First-principles data

time-dependent LDA gives monoclinic Al1 B1 S4 (C2/m, monoclinic) an energy of the dominant peak in the electron energy-loss spectrum from time-dependent DFT of 21.5 eV. time-dependent LDA predicts that Li2VCl6 (P-31m) has an energy of the dominant peak in the electron energy-loss spectrum from time-dependent DFT of 22.8 eV.